First-principles data

HSE06 predicts that a fluorine–vacancy defect pair (F_O–Va_Hf) in monoclinic HfO2 (remark: the host may rearrange around F_O–v_Hf(0)) has a M_tot (q = 0) of 1 μB.